Simulation summary

formula, case, functional, remark, "change in transition-state energy from the clean surface, with both energies relative to the gas [eV]"
reaction NH3* → NH2* + H* on Ru(0001) precovered with 1.9 chd per nm², "1.59 nm² cell, chd: 1,3-cyclohexadiene", r2SCAN+rVV10//rev-vdW-DF2, the same calculation in rev-vdW-DF2 missed its lab check on clean surfaces' barriers; the clean surface's cell may differ in width, 0.38
surface step MoOCl4* + B* → MoOCl3* + BCl* on an Mo(110) slab carrying 23.2 preadsorbed B atoms per nm², in-plane cell area 1.12 nm², r2SCAN+rVV10//rev-vdW-DF2, "the same calculation in rev-vdW-DF2 missed its lab check on clean surfaces' barriers; the barrier may be too high, as the path starts above the reactants' lowest state; the clean surface was searched harder than the layer; DFT didn't follow the whole path; it binds differently on the clean surface", 3.90
the reaction NH3* → NH2* + H* on Ir(111) precovered with 1.2 (MeCp) per nm², 1.61 nm² cell, rev-vdW-DF2, this method missed its lab check on clean surfaces' barriers; the clean surface's cell may differ in width, 0.15
H loss from H2O* to give OH* and H* on the Si-terminated (112) facet of tetragonal-phase MoSi2 already carrying 14.5 O adatoms per nm², in-plane cell area 1.24 nm², r2SCAN+rVV10//rev-vdW-DF2, "the same calculation in rev-vdW-DF2 missed its lab check on clean surfaces' barriers; the layer has a lower arrangement that the search missed; the barrier may be too high, as the path starts above the reactants' lowest state; the surface itself rearranges; the layer rearranges into a higher form than its reference, and a lower one may exist; may include a further rebuilding of the surface", 0.11
the reaction CoCp(CO)2* → Co(cyclo[CCHCHCHCH])(CO)2* + H* on Si-terminated CoSi2(111) precovered with 1.3 Co(Cp) per nm², 1.49 nm² cell, optB88-vdW//rev-vdW-DF2, the same calculation in rev-vdW-DF2 missed its lab check on clean surfaces' barriers; the clean surface's cell may differ in width; it binds differently on the clean surface, -0.02
the reaction Rh(cod)(Cp)* → Rh(cyclo[CCHCHCHCH])(cod)* + H* on Rh(111) precovered with 5.7 NH per nm², "1.57 nm² cell, cod: 1,5-cyclooctadiene", r2SCAN+rVV10//rev-vdW-DF2, the same calculation in rev-vdW-DF2 missed its lab check on clean surfaces' barriers; the slab's lower magnetic state isn't used; it binds differently on the clean surface, 0.87
reaction Cu(dmap)2* → Cu(CH3N(CH3)CH2CH(CH2)O)(dmap)* + H* on Al-terminated θ-CuAl2(001) precovered with 5.5 CH3 per nm², "1.83 nm² cell, dmap: 1-dimethylamino-2-propoxide", rev-vdW-DF2, "this method missed its lab check on clean surfaces' barriers; the surface itself rearranges; the layer rearranges into a higher form than its reference, and a lower one may exist; it binds differently on the clean surface", 1.02
reaction Ti(cyclo[CCHCHCHCH])* → Ti* + cyclo[CCHCHCHCH]* on Si-terminated C54-TiSi2(111) precovered with 2.2 Ti(Cp) per nm², in-plane cell area 1.82 nm², RPBE//rev-vdW-DF2, "only an estimate, as no saddle converged; the clean surface's cell may differ in width", 1.45
reaction SiH3N(CH3)2* → SiH2N(CH3)2* + H* on Ni-terminated δ-Ni2Si(100) (axes b < a < c) precovered with 1.3 iPr-amd per nm², "1.57 nm² cell, iPr-amd: N,N'-diisopropylacetamidinate", RPBE//rev-vdW-DF2, "the layer rearranges into a higher form than its reference, and a lower one may exist; the clean surface's cell may differ in width", 0.97
the reaction CH* → C* + H* on Ni/Si-terminated NiSi(111) precovered with 7.8 Si per nm², 1.16 nm² cell, r2SCAN+rVV10//rev-vdW-DF2, the same calculation in rev-vdW-DF2 missed its lab check on clean surfaces' barriers, 0.04
reaction N2* → 2 N* on Co/Si-terminated CoSi(100) precovered with 15.4 Si per nm², in-plane cell area 1.17 nm², RPBE//rev-vdW-DF2, the surface itself rearranges; it binds differently on the clean surface, -0.80
reaction HCl* → Cl* + H* on Al/Sc-terminated Al3Sc(111) precovered with 8.6 Cl per nm², in-plane cell area 1.16 nm², rev-vdW-DF2, this method missed its lab check on clean surfaces' barriers; the clean surface's value is doubtful; it binds differently on the clean surface, 0.50
the reaction Ni(tmeda)Cl2* → Ni(CH3N(CH3)CH2CHN(CH3)CH3)Cl2* + H* on Al/Ni-terminated NiAl(110) precovered with 12.2 Al per nm², "1.64 nm² cell, tmeda: tetramethylethylenediamine", r2SCAN+rVV10//rev-vdW-DF2, "the same calculation in rev-vdW-DF2 missed its lab check on clean surfaces' barriers; the surface itself rearranges; only an estimate, as no saddle converged; may be bound too weakly, as this method favours another spin; it binds differently on the clean surface", -1.29